DFT results

Task: estimate the ωB97M-V//PBE0-D3(BJ) result for gaseous CrO2.
Answer: open-shell broken-symmetry singlet energy relative to the triplet 39.7 kJ/mol

Q: What does one-shot HSE06 on r²SCAN+rVV10 orbitals and geometries give for a free-standing (110) slab of cubic (Fm-3m) HfO2 with 3 cation layers (bare, held to its symmetry) (remark: not checked against measurements; keeps its phase only while its symmetry is held; the k-mesh can miss a band edge)?
A: The E_vac − E_CBM(bulk) averaged over both faces is 0.86 eV.

Task: estimate the PBEsol + Landauer transport result for Cu at the coherent twin boundary of a Σ3 (111)[1-10] symmetric tilt bicrystal of fcc Ir (substituting for Ir, 1.3 solute atoms per nm²) (remark: the same calculation in r2SCAN missed its lab check on pure metals' clean boundaries; may not be converged).
Answer: change in specific resistance relative to the clean grain boundary 0.0967 fΩ m², RA product 0.193 fΩ m², mean reflection coefficient for electrons 27.0 % and areal Landauer conductance 1.399 ×10¹⁵ S/m²

Task: estimate the DFT (PBEsol) result for migration of the arsenic interstitial in argutite (GeO2) (path: the lowest for long-range travel along one line, charge +3) (remark: not checked against measurements).
Answer: migration energy 1.41 eV

Task: estimate the RPBE//r²SCAN+rVV10 result for the reaction Zn(THF)* + 2 F* → Zn vacancy + ZnF2(THF)(g) at a top Zn atom (originally bonded to 4 F and 1 O) on fluorinated wurtzite ZnO(10-10) with 11.9 F/nm² (1.34 nm² cell) (remark: not checked against measurements; the surface is metastable, as it has a lower form).
Answer: energy change on desorption of the etch product 0.74 eV

Q: What does HSE06 (partly with r²SCAN force constants) + T-matrix and Boltzmann transport give for fluorine replacing arsenic in B3 AlAs (charge +2, F relaxed off the site, no free-carrier scattering) (remark: the same calculation in r2SCAN missed its lab check on dopants that give free carriers; the defect's scattering is probably a little low)?
A: The defect concentration giving Δκ_L/κ_L,0 = −10% at 300 K is 1.9e+18 cm^-3 and the defect concentration giving Δκ_L/κ_L,0 = −50% at 300 K is 2.3e+19 cm^-3.

Q: What does HISS give for an O vacancy near the interface of amorphous HfO2 on amorphous In2O3 (2.0 Å into the amorphous HfO2 from interface 1) (remark: one site in one model; one charge is only metastable; a lower structure may be missing; the same calculation in HSE06 missed its lab check)?
A: The defect level (+2/0) above E_V of a-In2O3 is 3.77 eV.

Task: estimate the harmonic transition-state theory on RPBE//rev-vdW-DF2 result for SiH2OC(CH3)(CHC(CH3)(O))* → acac* + SiH2* on Ru(0001) (acac: acetylacetonate).
Answer: log10 k_fwd (s⁻¹) at 200 °C 9.1, log10 k_fwd (s⁻¹) at 300 °C 10.0, log10 k_fwd (s⁻¹) at 400 °C 10.6 and log₁₀(k_−1/s⁻¹), reverse step, per site with θ = 1 for each reacting adsorbate, T = 300 °C 8.7